Simulation summary

Compound; Space group; Theory; Remark; Result
PdAgC2; P63/mmc; DFT-r2SCAN; -; volume 13 Å³ per atom
Ta2CrMn2Re; C2/m; DFT-r2SCAN; doubtful; magnetic moment 0.7 μB per atom